crystal	space group	method	states at the Fermi level [per eV per atom]
Li₆CeU₂N₆ (lithium cerium uranium nitride)	#147	DFT-r2SCAN	0.34